First-principles data

compound, symmetry, case, functional, remark, result
SnGe8Si3, P1, "Ga substituting for Ge (site 6 of 8), site fraction 1/16", DFT-LDA, -, theoretical gap between filled and empty levels 0.000 eV
Ti3Ni4Ge2Si2, C2/m, "Pd substituting for Ni, site fraction 1/12", AM05, -, theoretical gap between filled and empty levels 0.000 eV
CdHgTe2, P3m1, "Cu substituting for Cd (site 3 of 3), site fraction 1/9", mBEEF, -, theoretical gap between filled and empty levels 0.000 eV
Y2Sc3AlN6, Pm, -, DFT-LDA, -, theoretical gap between filled and empty levels 0.000 eV
In2AlPAs2, P3m1, "Ge substituting for As (site 3 of 4), site fraction 1/16", TPSSh, -, theoretical gap between filled and empty levels 0.000 eV
LiSc2RuO6, P21/c, "neutral vacancy on the O sublattice (site 2 of 3), 40 atoms per supercell", GGA-PBEsol, not the ground state, theoretical gap between filled and empty levels 0.000 eV
Hg6ZnSe3Te4, Cm, "neutral Se antisite on the Te site (site 2 of 4), 42 atoms per supercell", DFT-LDA, -, theoretical gap between filled and empty levels 0.000 eV
NaVF4, P21/c, "O substituting for F (site 3 of 4), 1 in 32", HSE, -, theoretical gap between filled and empty levels 2.125 eV; net spin moment of the cell 15 μB; largest spin moment on one atom 1.625 μB
MgCdSTe, P3m1, "Sb substituting for Te (site 1 of 3), site fraction 1/12", optPBE-vdW, "doubtful: the moment doesn't fit the electron count, so bands are partly filled on this k-mesh", theoretical gap between filled and empty levels 0.000 eV
2H-molybdenum disulphide, -, "Er substituting for Mo, site fraction 1/8", r2SCAN+D3(BJ), doubtful: the cell isn't fully relaxed, theoretical gap between filled and empty levels 0.000 eV
Ge2Si, P-3m1, "neutral vacancy on the Ge sublattice (next to 3 Ge and 1 Si), 24 atoms per supercell", WC, -, theoretical gap between filled and empty levels 0.000 eV
Ag3AuSe2, R32, "Cd substituting for Au, site fraction 1/4", HSE, -, theoretical gap between filled and empty levels 0.000 eV